First-principles data

[HISS] one F atom replacing one O atom in amorphous In-Ga-Zn oxide (In:Ga:Zn atomic ratio 5:1:6), O site, d(O–Zn) = 1.94, 1.97, 2.03 Å and d(O–In) = 2.10 Å in the defect-free cell (remark: a learned potential made the glass; not checked against measurements; one site in one model): reaction energy Er for occupying the vacant O site from ½F2 (charge state going from 0 to +1, electron chemical potential at the CBM, negative if downhill) = -4.97 eV, reaction energy Er for occupying the vacant O site from ½F2 (charge state going from +2 to +1, electron chemical potential at the CBM, negative if downhill) = -5.06 eV
[ωB97M-V/C-PCM//B3LYP-D4] Si–F cleavage through NH3-assisted water attack on Si(OH)3-F in aqueous solution, associative pathway, 3 additional explicit waters, etchant concentration 1 mol/L (remark: this method missed its lab check): overall free-energy barrier ΔG‡ (25 °C, largest climb from the reactants or any earlier minimum) = 42.5 kJ/mol, log10(k_Eyring/s⁻¹) per bond at 25 °C with 1 mol/L etchant = 5.3
[r2SCAN-D4//ωB97X-D3(BJ)] e + IrOBr2 → O + IrBr2+ + 2e (dissociative ionization, gas phase) (remark: not checked against measurements; a ground state's spin is unsure): thermodynamic energy threshold E_thr at 0 K = 14.07 eV
[PBEsol (partly with r2SCAN force constants) + T-matrix and Boltzmann transport] rutile tin(IV) oxide, Na on the Sn site (NaSn), charge state -3, free-carrier scattering neglected, defect concentration 1 × 10²⁰ cm⁻³, directionally averaged (remark: the same calculation in r2SCAN missed its lab check on dopants that give free carriers; the defect's scattering is probably a little low; the change in the bonds probably reaches beyond the atoms calculated): decrease in the lattice contribution to the thermal conductivity at 300 K = 30 %, defect-induced thermal resistivity at 300 K = 11 m K/kW